DFT (r2SCAN) gives Ru2OsCu (P-6m2) a magnetic moment of 0.0 μ_B/atom.

DFT (r2SCAN) predicts that Ga2 Hf1 (I41/amd) has a magnetic moment of 0.0 μ_B/atom.

r²SCAN+rVV10 gives silicon monochloride (P-3m1) a magnetic moment of 0.0 μ_B/atom.

DFT (r2SCAN) predicts that Be2 Co4 Nb1 Sc1 (P4/mmm) has a magnetic moment of 0.0 μ_B/atom.

DFT (r2SCAN) predicts that C4 Fe1 Gd2 Mn1 (P-4m2) has a magnetic moment of 0.0 μ_B/atom.

hybrid DFT (HSE06) predicts that Ge1 Mn3 O12 Pr4 (P-1) (remark: 4f moments left out) has a magnetic moment of 0.7 μ_B/atom.

r²SCAN+rVV10 gives TlSbO2 (C2/c) a magnetic moment of 0.0 μ_B/atom.

r²SCANh gives O7 Se2 Sr2 (P-1) a magnetic moment of 0.0 μ_B/atom.

DFT (r2SCAN) predicts that HgNi2SbTe2 (P63/mmc) has a magnetic moment of 0.0 μ_B/atom.

DFT (r2SCAN) predicts that Cu1 Na4 O4 (Cmcm) has a magnetic moment of 0.0 μ_B/atom.

DFT (r2SCAN) predicts that Gd1 Hf1 I5 Te1 (P2/m) has a magnetic moment of 0.0 μ_B/atom.

DFT (r2SCAN) predicts that NaAu(IO3)4 (P1) has a magnetic moment of 0.0 μ_B/atom.

DFT (PBE) gives Cu1 F6 Ni1 (R-3) a magnetic moment of 0.1 μ_B/atom.

DFT (PBE) gives SrCdSiS4 (Ama2) a magnetic moment of 0.0 μ_B/atom.

DFT (r2SCAN) gives B4 Mo1 Nb2 (Immm) a magnetic moment of 0.0 μ_B/atom.

r²SCAN+rVV10 predicts that FeNbO4 (P21212) has a magnetic moment of 0.0 μ_B/atom.

DFT (r2SCAN) gives dolomite-type MgCd(CO3)2 (R-3) a magnetic moment of 0.0 μ_B/atom.

DFT (PBE) gives H1 La1 Se1 (P-62m) a magnetic moment of 0.0 μ_B/atom.

hybrid DFT (HSE06) gives RaOs2O6 (Fd-3m) a magnetic moment of 0.0 μ_B/atom.

DFT (r2SCAN) predicts that As2 Hf1 Ni4 (P42/mnm) (remark: the magnetic order is undecided) has a magnetic moment of 0.1 μ_B/atom.

r²SCAN+U gives Ca2Ni3O6 (C2/m) (remark: the magnetic order is undecided) a magnetic moment of 0.0 μ_B/atom.

r²SCAN+rVV10 gives K2 Se5 Tl8 (C2) a magnetic moment of 0.0 μ_B/atom.

DFT (r2SCAN) predicts that Na3CoO4 (P-1) has a magnetic moment of 0.0 μ_B/atom.

r²SCAN+rVV10 gives Al1 Cu1 Na2 P2 (P-4m2) a magnetic moment of 0.0 μ_B/atom.